Task: estimate the MACE-MPA-0 (machine-learned potential) result for PtCu3 (Pm-3m) (+1.5% uniaxial strain along [110]).
Answer: energy difference ΔE with respect to the unstrained lattice 1.326 meV/atom and uniaxial stress (tension positive) 2.104 GPa

Q: What does PET-OMAD-S (machine-learned potential) give for ScNaAs2O7 (C2) (+2% biaxial strain in the (001) plane)?
A: The energy difference ΔE with respect to the unstrained lattice is 4.012 meV/atom and the average in-plane stress (tensile positive) is 2.343 GPa.

Task: estimate the r2SCAN+rVV10 result for ordered MoOI0.5Cl3.5 (P1) (-1.5% biaxial strain in the (100) plane).
Answer: energy difference ΔE with respect to the unstrained lattice 2.050 meV/atom and average in-plane stress (tensile positive) -0.810 GPa

Q: What does r2SCAN give for AlGaIn4As6 (Cm) (-1.6% biaxial strain in the (001) plane)?
A: The energy difference ΔE with respect to the unstrained lattice is 5.672 meV/atom and the average in-plane stress (tensile positive) is -2.145 GPa.

Task: estimate the PET-MAD-S 1.6 (machine-learned potential) result for CdHg4Se3STe (C2221) (-2% biaxial strain in the (010) plane).
Answer: energy difference ΔE with respect to the unstrained lattice 2.746 meV/atom and average in-plane stress (tensile positive) -0.733 GPa

Q: What does r2SCAN give for NiZn2O4 (Imma) (-1.5% biaxial strain in the (010) plane)?
A: The energy difference ΔE with respect to the unstrained lattice is 4.675 meV/atom and the average in-plane stress (tensile positive) is -4.758 GPa.

Task: estimate the PET-OMAD-S (machine-learned potential) result for Pb4SSeTe2 (Imma) (+3% shear strain between [010] and [001]).
Answer: energy difference ΔE with respect to the unstrained lattice 0.941 meV/atom and shear stress component 0.317 GPa

Q: What does r2SCAN give for D019 Ti3Sn (P63/mmc) (-2% biaxial strain in the (0001) plane)?
A: The energy difference ΔE with respect to the unstrained lattice is 12.88 meV/atom and the average in-plane stress (tensile positive) is -5.707 GPa.

Q: What does PET-OMAD-S (machine-learned potential) give for Pb4Mg3S3Se4 (R3m) (+2.25% shear strain between [11-20] and [0001])?
A: The energy difference ΔE with respect to the unstrained lattice is 1.593 meV/atom and the shear stress component is 0.959 GPa.

Q: What does PET-OMAD-S (machine-learned potential) give for WNb2Si3C6 (P3m1) (+2% uniaxial strain along [1-100], other dimensions held)?
A: The energy difference ΔE with respect to the unstrained lattice is 4.787 meV/atom and the uniaxial stress (tension positive) is 6.336 GPa.

Task: estimate the r2SCAN result for Cu3AgTiTe4 (I222) (-0.8% biaxial strain in the (001) plane).
Answer: energy difference ΔE with respect to the unstrained lattice 0.815 meV/atom and average in-plane stress (tensile positive) -0.585 GPa

Task: estimate the PET-MAD-S 1.6 (machine-learned potential) result for Ti4HfN (C2/c) (+3.6% biaxial strain in the (010) plane, other dimensions held).
Answer: energy difference ΔE with respect to the unstrained lattice 36.38 meV/atom and average in-plane stress (tensile positive) 9.562 GPa

Task: estimate the PET-MAD-S 1.6+D3(BJ) (machine-learned potential) result for AlB4N5 (I-4m2) (-1% biaxial strain in the (100) plane).
Answer: energy difference ΔE with respect to the unstrained lattice 3.697 meV/atom and average in-plane stress (tensile positive) -9.025 GPa

Task: estimate the EAM (force field) result for Al6Cu3Pt (P3m1) (+1.2% biaxial strain in the (0001) plane).
Answer: energy difference ΔE with respect to the unstrained lattice 1.918 meV/atom and average in-plane stress (tensile positive) 1.567 GPa

Task: estimate the PET-OMat-S+D3(BJ) (machine-learned potential) result for monoclinic Cu2SiS3 (Cc) (-1.5% biaxial strain in the (001) plane).
Answer: energy difference ΔE with respect to the unstrained lattice 4.239 meV/atom and average in-plane stress (tensile positive) -2.604 GPa

Q: What does PBEsol give for AlB5N6 (P3m1) (-2.4% biaxial strain in the (10-10) plane)?
A: The energy difference ΔE with respect to the unstrained lattice is 23.20 meV/atom and the average in-plane stress (tensile positive) is -23.28 GPa.

Q: What does CHGNet 0.3.0 (machine-learned potential) give for V3TiC3 (R3m) (+3% biaxial strain in the (0001) plane, other dimensions held)?
A: The energy difference ΔE with respect to the unstrained lattice is 28.52 meV/atom and the average in-plane stress (tensile positive) is 13.76 GPa.

Task: estimate the PET-MAD-S 1.6 (machine-learned potential) result for Zn2V3 (I4/mmm) (+0.5% uniaxial strain along [110]).
Answer: energy difference ΔE with respect to the unstrained lattice -0.051 meV/atom and uniaxial stress (tension positive) -0.326 GPa

Task: estimate the MACE-MPA-0 (machine-learned potential) result for CsCoCl3 (P63/mmc) (+0.75% biaxial strain in the (0001) plane).
Answer: energy difference ΔE with respect to the unstrained lattice 0.283 meV/atom and average in-plane stress (tensile positive) 0.208 GPa

Task: estimate the MEAM (force field) result for Ni3Mn3Fe (R3m) (+1.6% uniaxial strain along [0001]).
Answer: energy difference ΔE with respect to the unstrained lattice 1.797 meV/atom and uniaxial stress (tension positive) 3.072 GPa

Q: What does PET-OMat-S (machine-learned potential) give for YCr2Si2 (I4/mmm) (+1% biaxial strain in the (001) plane)?
A: The energy difference ΔE with respect to the unstrained lattice is 1.290 meV/atom and the average in-plane stress (tensile positive) is 1.278 GPa.

Task: estimate the r2SCAN result for ordered In0.4Ga0.6As0.6Sb0.4 (R3m) (-0.75% uniaxial strain along [0001]).
Answer: energy difference ΔE with respect to the unstrained lattice 0.571 meV/atom and uniaxial stress (tension positive) -0.778 GPa

Q: What does r2SCAN+D3(BJ) give for hafnium trisulfide (HfS3) (Cmcm) (+1% biaxial strain in the (010) plane)?
A: The energy difference ΔE with respect to the unstrained lattice is 1.874 meV/atom and the average in-plane stress (tensile positive) is 1.540 GPa.

Q: What does Stillinger-Weber (force field) give for ordered Hg0.6Zn0.4Se (Cm) (+3% uniaxial strain along [100])?
A: The energy difference ΔE with respect to the unstrained lattice is 4.630 meV/atom and the uniaxial stress (tension positive) is 1.969 GPa.